Computed values

Calculations on Sc$_{2}$Ba$_{3}$O$_{5}$F$_{2}$ (I4/mmm) (temperature: 300 K) with r2SCAN yield a median group velocity of heat-carrying phonons along the direction of lowest thermal conductivity of 2.3 km/s and a median lifetime of heat-carrying phonons along the direction of lowest thermal conductivity of 21 ps.

Calculations on valence-band holes in SrTeSe$_{2}$ (Pm) with HSE06 + spin-orbit coupling yield an absolute Seebeck coefficient S(T = 600 K) at doping level N = 1e+18 cm⁻³ of 545 μV/K, an absolute Seebeck coefficient S(T = 600 K) at doping level N = 1e+19 cm⁻³ of 351 μV/K, an absolute Seebeck coefficient S(T = 600 K) at doping level N = 1e+20 cm⁻³ of 179 μV/K and an absolute Seebeck coefficient S(T = 600 K) at doping level N = 1e+21 cm⁻³ of 69 μV/K.

With r2SCAN, we obtain for Zr$_{3}$O (R-3c) a Zr–O nearest-neighbor distance of 2.27 Å.

Calculations on UK$_{2}$O$_{4}$ (I4/mmm) with r2SCAN yield an ε(0) of 11.9.

With HSE06 + spin-orbit coupling, we obtain for holes in MgHgSi2As4 (I-4) an absolute Seebeck coefficient S(T = 900 K) at doping level N = 1e+18 cm⁻³ of 709 μV/K, an absolute Seebeck coefficient S(T = 900 K) at doping level N = 1e+19 cm⁻³ of 512 μV/K, an absolute Seebeck coefficient S(T = 900 K) at doping level N = 1e+20 cm⁻³ of 321 μV/K and an absolute Seebeck coefficient S(T = 900 K) at doping level N = 1e+21 cm⁻³ of 151 μV/K.

Calculations on ordered Sn$_{0.5}$Ge$_{0.5}$Se (Pmn2$_{1}$) (temperature: 600 K) with r2SCAN+rVV10 yield an upper cut-off frequency enclosing 50% of the integrated spectral thermal conductivity κ(ω) of 42 1/cm and an upper cut-off frequency enclosing 90% of the integrated spectral thermal conductivity κ(ω) of 100 1/cm.

With r2SCAN+U, we obtain for Rb2LiFeF6 (Fm-3m) a one-dimensional r.m.s. amplitude of vibration of rubidium atoms at 0 K of 0.047 Å, a one-dimensional r.m.s. amplitude of vibration of lithium atoms at 0 K of 0.110 Å, a one-dimensional r.m.s. amplitude of vibration of iron atoms at 0 K of 0.042 Å and a one-dimensional r.m.s. amplitude of vibration of fluorine atoms at 0 K of 0.065 Å.

Calculations on PtRb$_{2}$Te$_{2}$ (Immm) with HSE06 + spin-orbit coupling yield an intrinsic Seebeck coefficient at 900 K with DOS scattering of -520 μV/K.

Calculations on HoTl (Pm-3m) with r2SCAN yield a first moment of the normalized holmium partial phonon density of states of 80 1/cm and a first moment of the normalized thallium partial phonon density of states of 64 1/cm.

With r2SCAN, we obtain for HfCuRbSe$_{2}$S (Cmcm) a one-dimensional r.m.s. amplitude of vibration of rubidium atoms at 0 K of 0.053 Å, a one-dimensional r.m.s. amplitude of vibration of copper atoms at 0 K of 0.052 Å, a one-dimensional r.m.s. amplitude of vibration of hafnium atoms at 0 K of 0.036 Å, a one-dimensional r.m.s. amplitude of vibration of selenium atoms at 0 K of 0.042 Å and a one-dimensional r.m.s. amplitude of vibration of sulfur atoms at 0 K of 0.050 Å.

Calculations on electron transport in ZnYPO (R-3m) with HSE06 + spin-orbit coupling yield an absolute Seebeck coefficient S(T = 900 K) at doping level N = 1e+18 cm⁻³ of -735 μV/K, an absolute Seebeck coefficient S(T = 900 K) at doping level N = 1e+19 cm⁻³ of -537 μV/K, an absolute Seebeck coefficient S(T = 900 K) at doping level N = 1e+20 cm⁻³ of -340 μV/K and an absolute Seebeck coefficient S(T = 900 K) at doping level N = 1e+21 cm⁻³ of -152 μV/K.

With r2SCAN, we obtain for In$_{2}$CaF$_{8}$ (C2/m) (temperature: 300 K) a κ$_{L}$ of 2.3 W/m-K, an isotopically pure κ$_{ph}$ of 2.3 W/m-K, a polycrystalline lattice thermal conductivity (100 nm grain size) of 2.0 W/m-K, a lattice thermal diffusivity (D$_{lat}$) of 0.94 mm²/s, a constant-volume heat capacity of 2.45 MJ/(m³ K) and an anharmonic linewidth/frequency (heat-capacity-weighted, %) of 5.5.

With r2SCAN, we obtain for Cs4B9S9 (P-1) (remark: without LO-TO splitting) a highest-frequency Γ mode without LO–TO splitting of 1013 1/cm.

Calculations on Rb2SeO4 (Pnma) with r2SCAN yield a square root of the a-axis mean-square displacement of O at 298 K of 0.171 Å, a root-mean-square displacement of oxygen atoms along b at 298 K of 0.182 Å and a 298 K rms displacement ⟨u_c²⟩^(1/2) of oxygen atoms of 0.178 Å.

With r2SCAN+rVV10, we obtain for AgInTe2 (I-42d) (at 300 K) a median free path of the heat carriers of 91 nm, a thermal-conductivity-weighted median phonon group velocity of 1.5 km/s and a median relaxation time of heat-carrying phonons of 66 ps.

Calculations on ReNaKH$_{9}$ (Pnma) (temperature: 300 K) with r2SCAN yield an a-axis phonon thermal conductivity κ$_{ph}$ of 2.2 W/m-K, a lattice thermal conductivity along the b axis of 2.2 W/m-K and a lattice part of the thermal conductivity along c of 2.0 W/m-K.

Calculations on Cd$_{2}$MgO$_{3}$ (Cmc2$_{1}$) with r2SCAN yield a first moment of the normalized magnesium partial phonon density of states of 355 1/cm, a first moment of the normalized cadmium partial phonon density of states of 121 1/cm and a first moment of the normalized oxygen partial phonon density of states of 411 1/cm.

With HSE06 + spin-orbit coupling, we obtain for valence-band holes in Na$_{4}$TeO$_{5}$ (P-1) (remark: The holes are so heavy that they may hop rather than move in bands, which the calculation assumes) an absolute Seebeck coefficient S(T = 900 K) at doping level N = 1e+18 cm⁻³ of 881 μV/K, an absolute Seebeck coefficient S(T = 900 K) at doping level N = 1e+19 cm⁻³ of 683 μV/K, an absolute Seebeck coefficient S(T = 900 K) at doping level N = 1e+20 cm⁻³ of 484 μV/K and an absolute Seebeck coefficient S(T = 900 K) at doping level N = 1e+21 cm⁻³ of 285 μV/K.

With r2SCAN, we obtain for RhPdO$_{2}$ delafossite an electron-phonon coupling strength of 0.12, a Σλ_ν/λ for the three lowest phonon branches (ν = 1–3) of 93 %, a superconducting transition temperature of 0.00 K, an anisotropic T$_{c}$ of 0.00 K, a phonon-enhanced Sommerfeld coefficient of 1.5 mJ/(K² mol of formula units) and a sum of the spin-up and spin-down DOS at the Fermi energy of 0.14 per eV per atom.

With r2SCAN, we obtain for γ-Rh$_{2}$SrAs$_{2}$ a phonon energy at 50% accumulation of the 77 K electrical resistivity of 7.0 meV.

Calculations on ZnO (P6$_{3}$mc) with r2SCAN yield a Zn–O nearest-neighbor distance of 1.97 Å.

Calculations on electron transport in Zn$_{2}$AgBO$_{4}$ (I-42m) with r2SCAN + spin-orbit coupling (remark: The undoped crystal's own electrons and holes change the coefficient by 10 μV/K or more up to 10¹⁸ per cm³ at 900 K, and the second set's often at heavier doping and lower temperature too. Those values hang on the gap, and on giving electrons and holes the same relaxation time. r2SCAN usually makes a gap too narrow. HSE06 gives these bands a gap of 2.09 eV) yield an absolute Seebeck coefficient S(T = 300 K) at doping level N = 1e+18 cm⁻³ of -341 μV/K, an absolute Seebeck coefficient S(T = 300 K) at doping level N = 1e+19 cm⁻³ of -158 μV/K and an absolute Seebeck coefficient S(T = 300 K) at doping level N = 1e+20 cm⁻³ of -45 μV/K.

Calculations on MnBaO$_{2}$Se (Cmcm) with r2SCAN and HSE06 yield an ε(0) of 10.4.

With r2SCAN, we obtain for ZnBeSe2 (Cm) a specific heat at constant volume at 298 K of 0.377 J g⁻¹ K⁻¹.

With r2SCAN, we obtain for Au$_{2}$Sr$_{4}$BaO$_{8}$ (I4/mmm) (temperature: 300 K) a cubic-to-harmonic force ratio in percent at classical thermal displacements of 17, a percentage contribution of four-phonon processes to the scattering of heat-carrying phonons of 12 and an off-diagonal contribution to lattice thermal conductivity in percent of 9.

With r2SCAN, we obtain for cubic Laves phase Pt$_{2}$Ca a superconducting gap Δ of 0.12 meV, a London penetration depth λ$_{L}$ of 49 nm, a ξ of 550 nm, a phonon-enhanced Sommerfeld coefficient of 7.7 mJ/(K² mol of formula units), a sum of the spin-up and spin-down DOS at the Fermi energy of 0.72 per eV per atom and a free-carrier plasma frequency of 4.9 eV.

Calculations on Ag$_{3}$CsSe$_{2}$ (C2/m) with HSE06 + spin-orbit coupling yield an intrinsic Seebeck coefficient at 600 K with DOS scattering of -778 μV/K and an intrinsic Seebeck coefficient at 900 K with DOS scattering of -523 μV/K.

With r2SCAN, we obtain for KZn4Sb3O12 (R3) a frequency of the strongest IR mode of 517 1/cm, an IR intensity of the most intense mode of 2017 km/mol, a total IR intensity of 11725 km/mol and a largest ω$_{LO}$ among the polar modes of 722 1/cm.

With r2SCAN+rVV10, we obtain for antiperovskite Sr3SnO (Pm-3m) a one-dimensional r.m.s. amplitude of vibration of strontium atoms at 298 K of 0.107 Å, a one-dimensional r.m.s. amplitude of vibration of tin atoms at 298 K of 0.095 Å and a one-dimensional r.m.s. amplitude of vibration of oxygen atoms at 298 K of 0.090 Å.

Calculations on Ta$_{2}$La$_{2}$O$_{7}$F$_{2}$ (C2/m) (temperature: 600 K) with r2SCAN yield a median group velocity v$_{g}$ of the heat carriers in the direction of maximum thermal conductivity of 2.5 km/s and a median lifetime of the phonons responsible for heat conduction along the easiest heat-flow direction of 2.4 ps.

Calculations on ordered In$_{0.5}$Al$_{0.5}$P (P-4m2) with r2SCAN yield an ε(0) of 10.9.

With r2SCAN, we obtain for TaRhBa$_{2}$O$_{6}$ (P6$_{3}$/mmc) a 298 K rms displacement ⟨u_c²⟩^(1/2) of oxygen atoms of 0.083 Å and an O RMS displacement ⊥ c at 298 K of 0.082 Å.